Calculated properties

unsupported 10-cation-layer slab model of the brookite TiO₂ (001) surface, indexed with a = 9.2 Å, b = 5.4 Å, c = 5.1 Å, no adsorbates; one-shot HSE06 on r2SCAN+rVV10 orbitals and geometries (remark: not checked against measurements; these methods wrongly put other TiO2 phases below rutile); excess energy over the rutile-type (P42/mnm) bulk crystal 103.8 meV per cation; energy of the parent bulk crystal relative to bulk rutile (P42/mnm) -42.7 meV per cation
bulk α-PbO2-type (Pbcn) SnO2; r2SCAN on r2SCAN+rVV10 geometries (remark: not checked against measurements); excess energy over the rutile-type (P42/mnm) bulk crystal 50.4 meV per cation